Simulation summary

* Ti2Si2MoC5 (R3m), Sb substituting for Si (site 2 of 2), 1 in 8: HSE06 D(E) averaged from about 0.4 eV below to about 0.4 eV above EF 0.191 states/eV per atom
* Mn6Fe3Co2Ni (Cm, No. 8): r2SCAN D(E) averaged from about 0.4 eV below to about 0.4 eV above EF 1.271 states/eV per atom, mixing enthalpy with respect to Cm Mn2FeNi and Cm Mn2FeCo 0.324 meV per atom
* La2PtAuZn4 (Amm2, No. 38), point defect Ni_Pt, substitution level 1/4: r²SCAN+rVV10 D(E) averaged from about 0.4 eV below to about 0.4 eV above EF 0.524 states/eV per atom
* Cu2Te (C2/m, No. 12): r²SCAN+D3(BJ) D(E) averaged from about 0.4 eV below to about 0.4 eV above EF 0.225 states/eV per atom
* Pd2In (C2/m, No. 12): PBEsol D(E) averaged from about 0.4 eV below to about 0.4 eV above EF 0.327 states/eV per atom
* Pt6AgSn (P4/mmm, No. 123), neutral point defect V_Pt (next to 4 Ag and 8 Pt), periodic cell with 32 atoms: N12 D(E) averaged from about 0.4 eV below to about 0.4 eV above EF 0.847 states/eV per atom
* alpha-Ti (P6_3/mmc, No. 194), point defect Ga_Ti, Ga doping level: 3.12%: WC D(E) averaged from about 0.4 eV below to about 0.4 eV above EF 1.288 states/eV per atom
* Pt2CuAl6 (Immm), neutral Al-on-Pt antisite, 36-atom cell: HSE06 D(E) averaged from about 0.4 eV below to about 0.4 eV above EF 0.309 states/eV per atom
* Zr4C2NO (R-3m, No. 166), neutral point defect H_i, periodic cell with 32 atoms: LDA D(E) averaged from about 0.4 eV below to about 0.4 eV above EF 0.306 states/eV per atom
* Zr4Co7Ge6 (Im-3m), Pb substituting for Ge, 1 in 12: r2SCAN D(E) averaged from about 0.4 eV below to about 0.4 eV above EF 0.543 states/eV per atom
* Ca2Ni3ZnSi4 (P-4m2, No. 115): LDA D(E) averaged from about 0.4 eV below to about 0.4 eV above EF 0.444 states/eV per atom
* LaPdHg (P31m, No. 157), point defect Zn_Pd (next to 6 Hg and 3 La), substitution level 1/9: HSE06 D(E) averaged from about 0.4 eV below to about 0.4 eV above EF 0.562 states/eV per atom
* Co2AlSi2 (P-3m1), Mg substituting for Si, 25% Mg: r2SCAN D(E) averaged from about 0.4 eV below to about 0.4 eV above EF 0.619 states/eV per atom
* Au3AgZn4 (R-3m, No. 166), neutral point defect V_Zn (14-fold site), periodic cell with 32 atoms: r2SCAN D(E) averaged from about 0.4 eV below to about 0.4 eV above EF 0.236 states/eV per atom
* HfMoCr4 (F-43m): HSE06 D(E) averaged from about 0.4 eV below to about 0.4 eV above EF 0.618 states/eV per atom
* Ge2SbSe3 (P-1): TM D(E) averaged from about 0.4 eV below to about 0.4 eV above EF 0.231 states/eV per atom